Computed values

## ScAuGa in P63mc, #186, (0001) plane strained biaxially by +0.8%
PET-MAD-S 1.6 (machine-learned potential) results
average volume per atom: 18.5 Å3/atom

## ScNiZn2 in Fm-3m, on the lattice of TiNiZn2
PBEsol results
total magnetic moment per atom: 0.00 μ_B/atom

## ordered Bi2S1.5Te1.5 in R3m, #160, (0001) plane strained biaxially by -0.5%
PBE+D3(BJ) results
harmonic mean of the directional hole effective masses: 0.402 m_e
strain energy: 0.385 meV/atom
average in-plane stress (tensile positive): -0.411 GPa

## HfSn2GeO8 in Pmmm
LDA results
remark: doubtful: it includes the strain energy of another functional's geometry
formation energy per atom: -2.42 eV/atom

## magnetite (Fe3O4) in Fd-3m, #227
PBEsol results
remark: doubtful: the average over energy may be far from the value at the Fermi level itself, and can even change the other way
spin polarization near the Fermi level: -65.20 %

## MnTiO3 in R3c, #161, at 8 GPa
PBEsol results
remark: doubtful
electron effective mass m*: 2.02 m_e

## ordered Ga0.5Al0.5N in P3m1, #156, +1.5% strain along [1-100], no Poisson relaxation
mBJ results
calculated smallest direct gap: 3.858 eV

## Tl3SbO3 in R3m, #160
WC results
calculated Eg: 1.07 eV